Computed values

Task: estimate the DFT-LDA result for the Sn_Si defect (site 5 of 8) in GeSi4C2 (Cm, No. 8) (substituted fraction x = 1/24) (remark: doubtful: it includes the strain energy of another functional's geometry).
Answer: substitution energy E_sub 1.64 eV

Q: What does vdW-DF2 give for the Y_Ba defect in BaPdTe (P63/mmc, No. 194) (substituted fraction x = 1/8) (remark: doubtful: it includes the strain energy of another functional's geometry)?
A: The substitution energy E_sub is 2.05 eV.

Q: What does GGA-PBEsol give for the Ag_Rh defect in ScHfRhZn (F-43m, No. 216) (substituted fraction x = 1/8)?
A: The substitution energy E_sub is 1.48 eV.

Task: estimate the GGA-PBEsol result for the Mg_In defect (next to 4 P) in In5Ga3P6Sb2 (Fmm2, No. 42) (substituted fraction x = 1/10) (remark: doubtful).
Answer: substitution energy E_sub -0.22 eV

Task: estimate the PET-OMat-S+D3(BJ) (machine-learned potential) result for Au substituting for Sn in RbSn2Cl5 (Fmmm) (1 in 8).
Answer: substitution energy E_sub 2.34 eV

Q: What does PET-OMat-S (machine-learned potential) give for the Sc_La defect in double perovskite La2ZnTiO6 (substituted fraction x = 1/8)?
A: The substitution energy E_sub is 1.11 eV.

Task: estimate the r²SCAN result for the Bi_Zn defect (site 3 of 4) in BeZn4Te5 (R3m, No. 160) (substituted fraction x = 1/16).
Answer: substitution energy E_sub 3.04 eV

Task: estimate the GGA-PBEsol result for the Te_P defect in ZnSiPAs (I212121, No. 24) (substituted fraction x = 1/8).
Answer: substitution energy E_sub 1.51 eV

Q: What does rev-vdW-DF2 give for the I_Se defect in 2H-NbSe2 (substituted fraction x = 1/16)?
A: The substitution energy E_sub is -0.21 eV.

Task: estimate the rVV10 result for Sc substituting for Hf in HfS3 (P21/m) (1 in 8).
Answer: substitution energy E_sub 0.65 eV

Q: What does GGA-PBEsol give for the Be_Zn defect (site 1 of 2) in 4H-ZnS (substituted fraction x = 1/16)?
A: The substitution energy E_sub is -0.34 eV.

Task: estimate the SevenNet-0 (machine-learned potential) result for Cu substituting for Ag in ScAg2In (Fm-3m) (1 in 16).
Answer: substitution energy E_sub 0.16 eV

Q: What does GGA-PBEsol give for Cd substituting for Bi in Zr6PdBi2 (P31m) (1 in 6)?
A: The substitution energy E_sub is 1.35 eV.

Q: What does DFT-LDA give for the Cd_Zn defect in MgZnSn (Cmc21, No. 36) (substituted fraction x = 1/8) (remark: doubtful: it includes the strain energy of another functional's geometry)?
A: The substitution energy E_sub is 0.15 eV.

Q: What does r²SCAN give for the Al_Pd defect in TaPd2 (Immm, No. 71) (substituted fraction x = 1/18)?
A: The substitution energy E_sub is -0.11 eV.

Task: estimate the HSE result for the Ti_Nb defect (site 1 of 4) in Nb6WIr (Amm2, No. 38) (substituted fraction x = 1/24).
Answer: substitution energy E_sub 0.27 eV

Q: What does SevenNet-0 (machine-learned potential) give for the Se_I defect (site 2 of 2) in β-BiI (substituted fraction x = 1/12) (remark: doubtful: it includes the strain energy of another functional's geometry)?
A: The substitution energy E_sub is 0.46 eV.

Q: What does PET-OMAD-S (machine-learned potential) give for the Sb_Cd defect in CdSiP2 chalcopyrite (substituted fraction x = 1/8)?
A: The substitution energy E_sub is 1.99 eV.

Q: What does HSE give for the In_Ge defect in Ta6AlGe (Pm-3, No. 200) (substituted fraction x = 1/4)?
A: The substitution energy E_sub is 1.00 eV.

Q: What does DFT-LDA give for the Ir_Ru defect in Sc4RuZnGa2 (R-3m, No. 166) (substituted fraction x = 1/4) (remark: doubtful: it includes the strain energy of another functional's geometry)?
A: The substitution energy E_sub is -0.67 eV.

Q: What does PET-OMat-S (machine-learned potential) give for As substituting for Te (site 2 of 4) in Hf4ZrSe6Te4 (P3m1) (1 in 12) (remark: doubtful: it includes the strain energy of another functional's geometry)?
A: The substitution energy E_sub is 0.98 eV.

Q: What does GGA-PBEsol give for the Cd_In defect in Y2Sc3InN6 (P4mm, No. 99) (substituted fraction x = 1/4) (remark: doubtful)?
A: The substitution energy E_sub is 1.13 eV.

Task: estimate the HSE result for the Si_Ga defect in ScTaGa (P4/nmm, No. 129) (substituted fraction x = 1/8).
Answer: substitution energy E_sub -0.70 eV

Q: What does rev-vdW-DF2 give for the As_O defect in delafossite CuInO2 (R-3m, No. 166) (substituted fraction x = 1/14) (remark: doubtful: it includes the strain energy of another functional's geometry)?
A: The substitution energy E_sub is 5.18 eV.

Q: What does HSE give for Al substituting for Ga in TiPt2Ga (Pmmn) (1 in 8)?
A: The substitution energy E_sub is -0.60 eV.

Task: estimate the PET-MAD-S 1.6 (machine-learned potential) result for the Zr_Ti defect in WTiC2 (Pmm2, No. 25) (substituted fraction x = 1/8).
Answer: substitution energy E_sub 0.64 eV

Task: estimate the HSE result for Cs substituting for Rb in RbNa2Au3Bi2 (R-3m) (1 in 4) (remark: doubtful: it includes the strain energy of another functional's geometry).
Answer: substitution energy E_sub 0.06 eV

Task: estimate the MACE-MPA-0 (machine-learned potential) result for the Ge_Si defect (next to 4 Hf, 4 Nb and 1 Zr) in HfZrNb2Si2 (I4mm, No. 107) (substituted fraction x = 1/10).
Answer: substitution energy E_sub 0.21 eV

Task: estimate the r²SCAN result for In substituting for Ir in Ba2IrO4 (I4/mmm) (1 in 5).
Answer: substitution energy E_sub -3.04 eV

Task: estimate the GGA-PBEsol result for the In_W defect in WRh3 (P63/mmc, No. 194) (substituted fraction x = 1/6).
Answer: substitution energy E_sub 0.40 eV

Q: What does N12 give for Cd substituting for Ca in CaMgY2Au4 (R-3m) (1 in 4)?
A: The substitution energy E_sub is 0.23 eV.

Q: What does DFT-LDA give for Mg substituting for Sc (3-fold site) in Sc2Ge3S3Te3 (R3m) (1 in 6) (remark: doubtful: it includes the strain energy of another functional's geometry)?
A: The substitution energy E_sub is 1.26 eV.